{"compound": "Si3N4", "system": "(0001) film, about 7 Å thick, with As for the outermost N", "method": "DFT-PBEsol", "ionization potential [eV]": 5.36}
{"compound": "Mg3O2Se", "space_group": "P-3m1, trigonal", "system": "N_O center, substitution level 1/8", "method": "SevenNet-0 (machine-learned potential)", "substitution energy [eV]": 2.90}